Ni4Co3Fe2 in C2/m, No. 12 was studied in GGA-PBEsol, where its computed band gap equals 0.0 eV.

Within DFT-LDA, a neutral Al-on-P antisite (site 5 of 6) in In6AlP6Sb in R3m (42-atom cell, from the pure elements) (remark: doubtful: it includes the strain energy of another functional's geometry) is found to have a formation enthalpy of 2.3 eV.

A neutral Se-on-Te antisite (site 4 of 4) in Ga5In3Te4Se4 in Pm, No. 6 (32 atoms per supercell, pure elements as reference) was studied in DFT-LDA (remark: doubtful: it includes the strain energy of another functional's geometry), where its formation enthalpy equals -0.3 eV.

A neutral As-on-Be antisite in NaLiBe2As2 in P-3m1 (54-atom cell, from the pure elements) was studied in GGA-PBEsol (remark: doubtful), where its formation enthalpy equals 2.2 eV.

Within r2SCAN meta-GGA, a (001) slab of Sr2SbBr (~10 Å slab cut parallel to {100} of the cubic parent structure, with As occupying the outermost Sb sites) is found to have an electron affinity χ of 2.1 eV.

Within HSE06 hybrid DFT, the (100) surface of Co5NiAl6 in P2/m (6.0 Å film) (remark: doubtful: it includes the strain energy of another functional's geometry) is found to have a surface energy of 2.4 J/m2.

Within SevenNet-0 (machine-learned potential), N substituting for O (site 1 of 2) in KSrNb2O6 in Cmmm (1 in 18) is found to have a substitution energy E_sub of 2.9 eV.

Within HSE06 hybrid DFT, a (111)-oriented Cs2PoI6 surface in Fm-3m, No. 225 (film 20.3 angstroms in thickness) is found to have an ionisation energy of 6.5 eV.